Computed values

Crystal, Space group, System, Theory, Remark, Result
zircon-type ZrSiO4, -, "nearest-neighbor F_O–V_Zr pair, charge 0, spin 1/2, about C1 symmetry, nucleus: O with 1 Si at 1.61 Å and 2 Zr at 2.15 to 2.28 Å, 2.72 Å from the atom with the most spin", r2SCAN on HSE06 geometries, this charge is never the stable one, net spin on the atom (in its Voronoi cell) 0.036 electrons
baddeleyite-type HfO2, -, "nearest-neighbor N_O–Sn_Hf pair, charge +2, spin 1/2, on the O site with 3 Hf at a mean 2.08 Å, about C1 symmetry, nucleus: Sn with 6 O at 2.01 to 2.21 Å, part of the defect, 3.15 Å from the atom with the most spin", HSE06 hybrid DFT, -, net spin on the atom (in its Voronoi cell) 0.000 electrons
hexagonal La2O3, P-3m1, "nearest-neighbor N_O–Sr_La pair, charge +3, spin 1/2, on the O site with 4 La at a mean 2.39 Å, about C1 symmetry, nucleus: Sr with 7 O at 2.42 to 2.86 Å and 1 N at 2.66 Å, part of the defect, 2.66 Å from the atom with the most spin", HSE06 hybrid DFT, -, net spin on the atom (in its Voronoi cell) 0.000 electrons; net s spin on the atom (in its PAW sphere) 0.003 electrons; net d spin on the atom (in its PAW sphere) -0.004 electrons; net f spin on the atom (in its PAW sphere) 0.001 electrons
4H-SiC, -, "nearest-neighbor B_C–Sc_Si pair, 4H polytype, charge -1, spin 1/2, on the hexagonal site of C and the quasi-cubic site of Si, about Cs symmetry, nucleus: Si with 4 C at 1.86 to 1.89 Å, 4.52 Å from the atom with the most spin, mean of 2 alike", HSE06 hybrid DFT, -, net spin on the atom (in its Voronoi cell) 0.011 electrons; net s spin on the atom (in its PAW sphere) 0.002 electrons; net p spin on the atom (in its PAW sphere) 0.006 electrons; net d spin on the atom (in its PAW sphere) 0.001 electrons